Simulation summary

P42/nmc HfO2(001) on Pca21 ZrO2(100)
functional: r2SCAN+rVV10
work of separation: 3.54 J/m²
shortest distance across: 2.14 Å
interface dipole: 0.401 eV

cubic YP (100)/cubic V3Si (100)
functional: r2SCAN+rVV10
work of separation: 2.10 J/m²
shortest distance across: 2.37 Å
contact potential: -0.0695 eV

Pna21 MgGeN2(010) on Pna21 ZnGeN2(010)
functional: r2SCAN+rVV10
work of separation: 4.18 J/m²
shortest distance across: 1.86 Å
interface dipole: -0.892 eV

hexagonal BN (0001)/rhombohedral SbI3 (0001)
functional: r2SCAN+rVV10
work of separation: 0.256 J/m²
shortest distance across: 3.68 Å
interface dipole: -0.165 eV

Fm-3m NdSb(100) on Fm-3m KCl(100)
functional: r2SCAN+rVV10
remark: this method failed a lab check: work of separation
work of separation: 0.608 J/m²

hexagonal WC (10-10)/cubic ScPd3 (100)
functional: r2SCAN+rVV10
work of separation: 4.45 J/m²
shortest distance across: 2.19 Å
contact potential: 1.45 eV

cubic RbI (100)/orthorhombic BaI2 (100)
functional: r2SCAN+rVV10
work of separation: 0.232 J/m²
shortest distance across: 3.44 Å
interface dipole: -0.981 eV

hexagonal NiSb (10-11)/monoclinic ZrO2 (111)
functional: r2SCAN+rVV10
remark: this method failed a lab check: work of separation
work of separation: 1.07 J/m²